DFT results

SevenNet-l3i5 (machine-learned potential) run on Mn2ZnSe4 (Fd-3m), +0.5% strain applied along the [001] axis finished: E_strained − E_unstrained = 0.043 meV/atom, uniaxial tensile stress (negative in compression) = 0.102 GPa
DFT (PBEsol) run on AlInN2 (R3m), external pressure of 6 GPa finished: lowest Γ-point phonon frequency excluding acoustic modes (imaginary reported as negative) = 134.2 cm⁻¹
r2SCAN meta-GGA run on WMo2 (P-3m1) finished: atomic volume = 15.8 Å³/atom
DFT (PBE) run on MnFe2 (P-3m1), -1.5% biaxial strain in the (0001) plane finished: atomic volume = 11.1 Å³/atom